{"compound": "P21/c ZrO2 with 3.12% of the cations replaced by Sr, charge-balanced by O vacancies at 1.56% site concentration", "system": "epitaxially strained to the (001) plane of the polar phase at 0% biaxial strain, in its own lowest-energy orientation, single Zr31SrO63 SQS", "method": "r2SCAN+rVV10", "effective coordination number of Sr": 5.7, "mean bond distance of Sr to its bonded neighbours [Å]": 2.400, "effective coordination number of Zr": 6.6, "mean bond distance of Zr to its bonded neighbours [Å]": 2.138, "effective coordination number of O": 3.4, "mean bond distance of O to its bonded neighbours [Å]": 2.140}
{"compound": "cubic BAs", "system": "O at an interstitial site (O_i), defect conc. 1E20/cm³, charge 0", "method": "PBEsol (partly with r2SCAN force constants) + T-matrix and Boltzmann transport", "remark": "the same calculation in r2SCAN missed its lab check; from a small supercell, whose images affect the defect strongly; rough, as an atom is too loosely held to be harmonic", "lattice thermal conductivity κL at 200 K [W/(m·K)]": 289, "lattice thermal conductivity κL at 400 K [W/(m·K)]": 178, "lattice thermal conductivity κL at 600 K [W/(m·K)]": 138}
{"compound": "Sc-substituted wurtzite GaN (16.7% cation-site substitution)", "system": "(0001)-oriented film at +2% biaxial strain, single Ga40Sc8N48 special quasirandom structure", "method": "r2SCAN", "remark": "not checked against measurements", "static dielectric constant in the c-plane, strain-clamped": 10.76, "εzz (static, z ∥ c) at constant strain": 12.54}
{"compound": "Cl on O's site in amorphous InGaZnO4", "system": "at an O site originally bonded to Ga at 1.82 Å, Zn at 2.01 Å, In at 2.11 Å, Fermi level at the conduction band minimum, against ½Cl2 and ½O2", "method": "DD-PBE0", "remark": "a learned potential made the glass; not checked against measurements; one site in one model", "formation energy in charge state +1 [eV]": 2.27}
{"compound": "gas-phase reaction InMe3 → InMe2 + Me", "method": "ωB97M-V//PBE0-D3(BJ)", "remark": "not checked against measurements", "bond strength as the dissociation enthalpy at T = 298 K [kJ/mol]": 269.9, "reaction free energy at 298 K and 1 bar [kJ/mol]": 224, "reaction free energy at 500 K and 1 bar [kJ/mol]": 191, "reaction free energy at 700 K and 1 bar [kJ/mol]": 158}
{"compound": "vacuum-separated HfO2 (210) slab containing 3 cation planes and constructed from the antipolar orthorhombic structure (space group Pbca)", "system": "Miller indices referred to a 10.0 × 5.2 × 5.0 Å cell, clean surface", "method": "r2SCAN on r2SCAN+rVV10 geometries", "remark": "not checked against measurements; it may have no barrier to the lower form; only metastable", "surface energy (mean of both faces) [J/m^2]": 2.0, "energy with respect to the bulk monoclinic (P21/c) phase [meV per cation]": 1575.2, "magnitude of the vacuum-level offset between the two faces [eV]": 0.04}
{"compound": "PdGe", "space_group": "Pnma", "system": "slip by [010] on (001), interplanar spacing at the slip plane 0.98 Å, lattice parameters b < a < c", "method": "LDA on r2SCAN geometries", "remark": "not checked against measurements", "unstable stacking fault energy γ_usf with in-plane relaxation also allowed [mJ/m²]": 1018}
{"compound": "gaseous RuF2(CO)", "system": "name: carbonyldifluororuthenium", "method": "ωB97M-V without VV10//ωB97X-D3(BJ)", "molecular dipole moment [D]": 0.20}